Compound  Case  Functional  Remark  Core-level Si 2p3/2 binding-energy shift (relative to Si bonded to 4 Cl in gaseous SiCl4) [eV]
bare monoclinic-phase HfO2 (001) substrate  Si atom (bonded to 4 Cl, and to 2 O of the surface) of intact adsorbed SiCl4, surface concentration Γ = 0.95 nm⁻²  PBEsol ΔSCF on r2SCAN+rVV10 geometries  not checked against measurements; the surface is metastable, as it has a lower form; at best metastable, as a reacted form is lower  -2.19